DFT results

When a near-interfacial H_i defect in the a-HfO2/single-layer WS2 heterostructure (0.4 Å into the monolayer WS2 from interface 2, bonded to 1 O at charge +1, bonded to 1 Hf at charge -1) is calculated with HSE06+D3(BJ) (remark: one site in one model; a metastable level; this method missed its lab check), the (0/-1) charge transition level above the VBM of monolayer WS2 is 1.25 eV, the (0/-1) defect level below EC of 1L WS2 is 0.82 eV, the 0/-1 CTL referenced to the VBM of amorphous HfO2 is 2.59 eV and the (0/-1) charge transition level below the CBM of amorphous HfO2 is 2.96 eV.